According to a mean-field microkinetic model on rev-vdW-DF2 (worse than guessing on published processes), thermal ALD of CoSi2 on Si-terminated CoSi2(111) from Co(iPr-amd)2, then SiH3Cl (doses: 10 Pa for 2 s then 100 Pa for 10 s, with 5 s purges, iPr-amd: N,N'-diisopropylacetamidinate) (remark: this model missed its lab check; growth from the precursor alone may be false; the precursor already loosens a ligand as it lands; the model has no sink for the precursor's carbon, so any that stays limits growth; some by-products' volatility is assumed; saturation is unsure, as dense layers rebuild the surface; no growth of CoSi2, with solid C favoured; that may be false, as this functional puts deposition too far uphill; not yet steady) has a net Co growth per cycle (100 °C) of 0.00 atoms/nm², a net Si growth per cycle (100 °C) of 0.00 atoms/nm², a net Co growth per cycle (200 °C) of 0.0085 atoms/nm² and a net Si growth per cycle (200 °C) of 0.017 atoms/nm².

According to a mean-field microkinetic model on r2SCAN+rVV10//rev-vdW-DF2 (worse than guessing on published processes), CoSi-on-CoSi(100) thermal ALD (Co/Si-terminated surface) with Co(iPr-dad)2 in the first half-cycle and Si₂H₆ in the second (doses: 10 Pa for 2 s then 100 Pa for 10 s, with 5 s purges, iPr-dad: 1,4-diisopropyl-1,4-diazabutadiene) (remark: this model missed its lab check; growth from the precursor alone may be false; the model has no sink for the precursor's carbon, so any that stays limits growth; the slab's lower magnetic state isn't used; no growth of CoSi, with solid Si3N4 favoured; that may be false, as this functional puts deposition too far uphill) has a net Co growth per cycle (100 °C) of 0.00 atoms/nm², a net Si growth per cycle (100 °C) of 0.00 atoms/nm², a net Co growth per cycle (200 °C) of 0.00 atoms/nm² and a net Si growth per cycle (200 °C) of 0.00 atoms/nm².